[a mean-field microkinetic model on rev-vdW-DF2 (worse than guessing on published processes)] thermal ALD of Co on Co(0001) from Co(Me-amd)2, then O2, then CH3OH, doses: 10 Pa for 2 s then 100 Pa for 10 s then 100 Pa for 10 s, with 5 s purges, Me-amd: N,N'-dimethylacetamidinate (remark: this model missed its lab check; may miss an oxide, with no Hubbard U; the model has no sink for the precursor's carbon, so any that stays limits growth; saturation is unsure, as dense layers rebuild the surface; no growth of Co, with solid Co3O4 favoured; that may be false, as this functional puts deposition too far uphill): net Co loading per cycle at T = 100 °C = 0.00 atoms/nm², net Co loading per cycle at T = 200 °C = 0.00 atoms/nm²
[r2SCAN] Si (space group Fd-3m), Ta on Si's site at the perfect screw dislocation, Burgers vector 1/2⟨110⟩, line along ⟨110⟩, core structure: glide set, reconstructed with a double period, one defect per 15.4 Å of line: shortest interatomic distance to Ta at the core in charge state 0 = 2.45 Å, q_Löwdin(Ta) at the dislocation core, defect charge q = 0 = 0.42 e, Hirshfeld magnetic moment of Ta at the dislocation core in charge state 0 = 0.49 Bohr magnetons, core-centre distance of the minimum-energy site, charge 0 = 1.0 Å, excess Voronoi volume, in the undecorated dislocation core, of the lowest-energy site for defect charge 0 = 4.5 %
[optB88-vdW//rev-vdW-DF2] CH2CCCCH* → CH2CCC* + CH* on Co/Si-terminated CoSi2(110) (remark: not checked against measurements): reaction energy at infinite separation of the adsorbed species = 0.20 eV
[r2SCAN] monoclinic zirconia (space group P21/c, No. 14), V(O)–Hf(Zr), charge +2, on the O site with 3 Zr at 2.05 to 2.16 Å: Bader effective charge of an individual Zr atom at a distance of 3.8 Å from the defect center = 2.66 e, Bader effective charge of an individual Zr atom at a distance of 4.4 Å from the defect center = 2.67 e, Bader effective charge of an individual O atom at a distance of 4.9 Å from the defect center = -1.34 e, Bader effective charge of an individual O atom at a distance of 5.2 Å from the defect center = -1.33 e, Bader effective charge of an individual Zr atom at a distance of 5.7 Å from the defect center = 2.67 e
[HISS] F on O's site in amorphous InGaZnO4, at an O site originally bonded to Ga at 1.86 Å, Zn at 1.97 Å, In at 2.21 Å, Fermi level at the conduction band minimum, against ½F2 and ½O2 (remark: a learned potential made the glass; not checked against measurements; one site in one model; includes a lasting rearrangement of the glass): charged-state formation energy (q = +1) = -0.58 eV
[LDA on r²SCAN+rVV10 geometries] polar tetragonal (P4mm) BaTiO3(001) slab between the (001) faces of two short-circuited platinum electrodes, 17 cation planes thick, ending in TiO2, fcc Pt strained to fit the film, abrupt single-domain model, with Al in place of all the outermost cations at its top interface, polarized toward the top interface (remark: not checked against measurements; carriers spilled into the film in r2SCAN+rVV10, so barriers and fields reflect a pinned band edge, not the interface): E⊥ in the film (normal to the film plane, negative if opposing P) = -1.5 MV/cm
[scalar-relativistic Hartree-Fock] neutral Lu atom interacting with a neutral Hg atom in vacuum, lowest electronic state found, head-on collision, by centre-of-mass energy (remark: not checked against measurements): minimum internuclear distance at a collision energy of 1 eV = 2.515 Å, minimum internuclear distance at a collision energy of 3 eV = 2.234 Å, minimum internuclear distance at a collision energy of 10 eV = 1.886 Å, minimum internuclear distance at a collision energy of 30 eV = 1.568 Å, minimum internuclear distance at a collision energy of 100 eV = 1.257 Å, minimum internuclear distance at a collision energy of 300 eV = 1.006 Å
[r²SCAN molecular dynamics] rearranged form of amorphous Al2O3 with F, one impact of a neutral 5 eV H atom, incident along the normal, aimed at a point 0.1 Å from the highest Al atom, on a line that passes 0.84 Å from F 1.3 Å above the top and 0.10 Å from Al at the top, slab at 0 K, depths below the host's highest atom, negative above it (remark: one trajectory, not a mean; a learned potential made the glass): depth z of the projectile 0.3 fs into the simulation = -4.03 Å, depth z of the projectile 2.3 fs into the simulation = -3.40 Å, depth z of the projectile 4.4 fs into the simulation = -2.78 Å, depth z of the projectile 6.5 fs into the simulation = -2.17 Å, depth z of the projectile 9.1 fs into the simulation = -1.52 Å, depth z of the projectile 11.4 fs into the simulation = -1.19 Å